formula & space group & case & method & remark & energy relative to the P1 ordering with 71% unlike pairs [meV/atom] \\
\hline
GaAlSTeSe & P1 & P1 ordering, 43% unlike pairs & r²SCAN+D3(BJ) & doubtful: it includes the strain energy of another functional's geometry & 5.389 \\
Ag2SnGeSi2P6 & P1 & P1 ordering, 43% unlike pairs & HSE & doubtful: it includes the strain energy of another functional's geometry & -3.369 \\